DFT results

amorphous phase of In-Ga-Zn-O with 2:1:3 cation stoichiometry, O atom (bonded to 1 In, 1 Ga and 2 Zn at 1.86 to 2.26 Å), quenched sample no. 3, free of defects
functional: HSE06 on r²SCAN geometries
remark: such values missed their lab check; a learned potential made the glass
oxygen-17 quadrupolar coupling C_Q: -2.22 MHz

short-circuited Ag(001)/PbTiO3(001)/Ag(001) capacitor with a tetragonal P4mm film, 16 cation layers, TiO2 at the bottom and PbO at the top, fcc Ag coherently strained to the film, ideal abrupt interfaces, single-domain, P ↑ spontaneously reversed from P ↓, layers numbered upward from the bottom
functional: r²SCAN+rVV10
remark: not checked against measurements; the electrode is strained by up to 5.0%
DOS at the Fermi level in cation layer 1: 0.017 per eV per cation
DOS at the Fermi level in cation layer 2: 0.0044 per eV per cation
DOS at the Fermi level in cation layer 3: 0.0014 per eV per cation
DOS at the Fermi level in cation layer 4: 0.00030 per eV per cation
DOS at the Fermi level in cation layer 5: 8.3e-05 per eV per cation
DOS at the Fermi level in cation layer 6: 2.7e-05 per eV per cation

isolated Cr adatom on free-standing 1H-phase monolayer MoS2 with one S vacancy in the top surface, strained biaxially by +2% (tensile), binding site reached from above the sheet
functional: r²SCAN+rVV10
remark: this method missed its lab check
z coordinate relative to the sheet's mid-plane: 2.02 angstrom

gaseous YCl2(NHtBu)⁺, doublet, rearranged, cation of: (tert-butylamido)dichloroyttrium
functional: ωB97X-D3(BJ)
E_ZPE: 3.796 eV

β-Si3N4 (P6_3/m, hexagonal), iridium in an interstitial position, charge -2, spin 1/2, about C3h symmetry, nucleus: Si with 4 N at 1.73 to 1.75 Å, 3.09 Å from the atom with the most spin, mean of 6 alike
functional: HSE06
remark: this charge is never the stable one; the isotropic part lacks core polarization
²⁹Si isotropic hyperfine coupling constant: 2.15 MHz
anisotropic ²⁹Si hyperfine constant b (A∥ = a + 2b): -0.34 MHz

CH2CH2OH on CH2CHCH2-precovered Rh(111) (3.0 CH2CHCH2/nm²), 1.01 nm² of surface per periodic cell
functional: rev-vdW-DF2
Bader charge on the adsorbate (net): -0.23 e
ΔΦ_ads: 0.26 eV
highest adsorbate normal-mode frequency (harmonic approximation): 3207 cm^-1

4H-SiC (P6_3mc, hexagonal), sulfur at the carbon position adjacent to vanadium at the silicon position, 4H polytype, charge 0, spin 3/2, on the quasi-cubic site of C and the quasi-cubic site of Si, about Cs symmetry, nucleus: Si with 4 C at 1.81 to 1.91 Å, 3.2 Å from the atom with the most spin, mean of 2 alike
functional: HSE06
remark: the isotropic part lacks core polarization
²⁹Si principal hyperfine coupling constant (smallest in magnitude): -18.8 MHz
²⁹Si hyperfine parameter A2 (principal values ordered by magnitude): -19.0 MHz
largest-magnitude principal value of the ²⁹Si hyperfine tensor: -20.7 MHz

clean GaAs(110), reaction GeH4(g) → GeH3* + H* (dissociative adsorption; GeH3 goes to the Ga atom and H to the As atom) at two bonded surface atoms (bare Ga and bare As), 1.35 nm² cell
functional: RPBE//r²SCAN+rVV10
remark: r2SCAN+rVV10 missed its lab check on barriers
activation energy from the adsorbed state: 1.19 eV
ETS − E(separated reactants): 1.32 eV
Ea,rev: 0.77 eV
energetic span of the reaction path (largest rise from any state to a later one): 1.32 eV

tetragonal IrO2 (iridium oxide) (P4_2/mnm, tetragonal), chlorine in an interstitial position, competing low-energy geometry, Cl_O plus the kicked-out O in an off-lattice position, Cl coordination: 3 Ir + 4 O, d(Cl–nearest ideal O site) = 0.26 Å
functional: PBEsol on rescaled r²SCAN geometries
remark: not checked against measurements
relative energy E_rel with respect to the site most favoured by r2SCAN (Cl with 3 Ir and 2 O neighbours, host O pushed off its lattice site, no zero-point correction): 0.03 eV

near-interface O vacancy in HfO2/GaAs(110), d = 0.0 Å from interface 1 on the GaAs side, upper GaAs (110) face contacting HfO2, 1×Ga + 1×Hf coordination
functional: HISS
remark: one site in one model; a metastable level in HSE06; the same calculation in HSE06 missed its lab check
thermodynamic charge-state transition energy (+2/+1) from the valence band top of GaAs: 0.19 eV
thermodynamic charge-state transition energy (+1/0) from the valence band top of GaAs: 0.03 eV
thermodynamic charge-state transition energy (0/-1) from the valence band top of GaAs: 1.44 eV
thermodynamic charge-state transition energy (-1/-2) from the valence band top of GaAs: 1.44 eV

clean Si(001)-2×1, gain peak (mostly the Sn-H stretch of SnH3 bonded to Ge) in the infrared difference spectrum (after less before, reacting groups only, field normal to the surface, 20 cm-1 line width) of the step SnH4(g) → SnH3* + H* (at neighbouring atoms of two dimers in one row (bare Ge and bare Ge)), 2.4 nm² cell
functional: r²SCAN+rVV10
remark: not checked against measurements; the product may have lower forms
integrated absorption intensity A gained per cell, as for one IR line of equal height: 28 km/mol

the reaction SiH4* → SiH3* + H* on Mo(110) precovered with 2.3 (Cp) per nm², 1.75 nm² cell
functional: r²SCAN+rVV10//rev-vdW-DF2
remark: the same calculation in rev-vdW-DF2 missed its lab check on clean surfaces' barriers; an adsorbed state may be short-lived; it may split as it lands
intrinsic activation energy of the surface step, from the adsorbed reactant: 0.01 eV

tetragonal WSi2 (tungsten silicide) (I4/mmm, tetragonal), freestanding 1.14 nm (110) film, 5 atomic layers thick, top surface covered by an ordered oxygen overlayer at 5.6 atoms nm⁻², T = 300 K, current ∥ [1-10]
functional: PBEsol on rescaled r²SCAN geometries
remark: not checked against measurements
ballistic conductance normalised to width: 5.83 G₀/nm
area-specific ballistic conductance G_bal/A: 0.398 ×10¹⁵ S/m²
ballistic conductance per area normalized to the bulk value: 2.89
σ/σ_bulk in the constant relaxation time approximation with τ = τ_bulk: 1.19
fraction of the adsorbate-free film's ballistic conductance along the same lattice direction: 0.840

the reaction Ni(iPr-amd)2* → Ni(CH3CH(CH3)NC(CH3)NC(CH3)CH3)(iPr-amd)* + H* on Al/Ni-terminated NiAl(110) precovered with 7.3 CH3 per nm², 1.64 nm² cell, iPr-amd: N,N'-diisopropylacetamidinate
functional: r²SCAN+rVV10//rev-vdW-DF2
remark: the same calculation in rev-vdW-DF2 missed its lab check on clean surfaces' barriers
intrinsic activation energy of the surface step, from the adsorbed reactant: 1.42 eV
ETS − E(gas-phase reactant): 0.18 eV

solution-phase (water) oxidation of the Si-C bond of Si(OH)2F-CH3, a low-k organosilicate cluster model, by HO2⁻, multistep oxidation in 1 M etchant with 3 extra explicit solvent waters
functional: ωB97M-V/SMD//B3LYP-D4
remark: this method missed its lab check
ΔEel(separated reactants → reactant complex): -77.6 kJ mol⁻¹
electronic energy ΔE of the first TS (formation of the silicon-oxygen bond) with the isolated reactants as zero: -48.2 kJ mol⁻¹
electronic energy of the intermediate adduct with respect to the isolated reactants: -73.7 kJ mol⁻¹
E_elec(PC) rel. to isolated reactants: -413.0 kJ mol⁻¹

clean ZrN(100) surface, ordered monolayer of the amine C8H19N (R-NH2 → RNH2*, R = octyl)
functional: r²SCAN+rVV10 on rev-vdW-DF2 geometries
remark: not checked against measurements; a small difference, which magnifies errors
ΔE_rxn per additional molecule for a coverage change from 3.18 to 3.82 nm⁻² (exothermic if negative): -1.5 eV
ΔE_rxn per additional molecule for a coverage change from 3.82 to 4.77 nm⁻² (exothermic if negative): -1.3 eV

an extra C atom in amorphous Ta50Si20N30, in one cell, at the most stable site, with nearby atoms Ta 2.11, Ta 2.11, Ta 2.19, Ta 2.25, Ta 2.43, Ta 2.44 Å away, without zero-point energy
functional: RPBE on rescaled r²SCAN geometries
remark: not checked against measurements; a learned potential made the glass
Es at the most stable site per atom (diamond reference): -0.60 eV

bare non-crystalline InGaZnO4, N atom (in C2H6N; bonded to 2 C, and to Ga of the surface) of the adsorbed product of the step Ta(NMe2)5 → Ta(NMe2)4* + NMe2*, coverage = 0.86/nm2
functional: HSE06 ΔSCF on r²SCAN+rVV10 geometries
remark: not checked against measurements; one small patch, and a learned potential made the glass; the product may have lower forms
nitrogen 1s core-level binding-energy shift relative to N bonded to 2 C and Ta in gaseous Ta[N(CH3)2]5, mean of 5 atoms of this kind: 1.10 eV

In-Ga-O in the amorphous phase (In:Ga at. ratio 2:1), Ga atom (neighbours O at 1.95, 1.98, 1.99, 1.99 and 2.01 Å; H at 1.75 Å; nearest metal In at 2.97 Å; 1.75 Å from the defect) at an O vacancy holding one H (charge -1; as H on metal; the missing O was bonded to 2 In and 1 Ga; nearest metals Ga at 1.5 Å, In at 2.0 Å, In at 2.6 Å, In at 3.2 Å and Ga at 3.2 Å)
functional: LAK on r²SCAN geometries
remark: such values missed their lab check; a learned potential made the glass; it may ionize in a larger cell; metals trap two of the electrons, and in HSE06 such forms are almost never as stable as charge +1
quadrupole interaction constant C_Q of the ⁷¹Ga nucleus: 7.9 MHz
quadrupole asymmetry parameter η: 0.54

α-cristobalite SiO2(101) with 4.9 single silanols per nm², band of the bend of CH bonded to two C (the 6th highest in wavenumber of 8 such; one mode per cell) at the reacting site after the step O-H* + SiPh(OMe)3 → O-SiPh(OMe)2* + MeOH, 1.6 nm² cell
functional: rev-vdW-DF2
remark: not checked against measurements; the product may have lower forms
IR intensity per cell with the field normal to the surface: 0.2 km/mol

monoclinic HfO2, lutetium–tantalum defect pair (Lu_Hf–Ta_Hf), net charge 0 e
functional: r2SCAN
remark: such values missed their lab check
O 1s binding energy shift relative to defect-free bulk in the initial-state approximation (single atom 4.1 Å from the defect centre): -0.15 eV

(Ga, P) co-doped rutile TiO2 with 1 Ga and 1 P on Ti sites in 16 formula units, stress-free P1 cell, most stable atomic arrangement found, axes from the ideal rutile unit cell (a ≤ b)
functional: PBEsol on r²SCAN+rVV10 geometries
remark: not checked against measurements; the rutile cell can't hold a distortion that may lower it
a-axis Born effective charge averaged over the Ga atoms: 3.78 e
bb component of the Born effective charge tensor averaged over Ga sites: 3.83 e
Born effective charge along c averaged over all Ga ions: 3.97 e
a-axis Born effective charge averaged over the O atoms: -2.76 e
bb component of the Born effective charge tensor averaged over O sites: -2.79 e
Born effective charge along c averaged over all O ions: -3.41 e

Si vacancy near the SiO2/4H-SiC(11-20) interface, 4-fold C-coordinated site in 4H-SiC, 3.8 Å away from interface 1
functional: HSE06
remark: one site in one model; the defect moves or rebonds away from this site
integrated spin density in charge state +1: 1 Bohr magnetons
minimum C–C distance across the vacancy (q = +1): 1.56 angstrom
maximum Hirshfeld spin moment on a single atom (C), charge state +1: 0.46 Bohr magnetons

bare GaN(10-10), ordered monolayer of the sulfonic acid C10H5F17O3S (R-SO3H → RSO3* + H*, R = 1H,1H,2H,2H-perfluorodecyl, H* on a surface anion), 2.43 molecules per nm², 2 per cell
functional: optB88-vdW on rev-vdW-DF2 geometries
remark: not checked against measurements
reaction energy per molecule relative to the uncoated surface and gas-phase molecules (negative = favorable): -5.01 eV